Simulation summary

PBEsol at r2SCAN's lattice predicts that a substitutional O impurity at the P site complexed with a Ga monovacancy in cubic GaP (q = 0, C3v) has an average distance between the defect O and its 3 neighbouring Ga atoms in a supercell of 64 lattice sites sampled at a single k-point of 1.991 Å.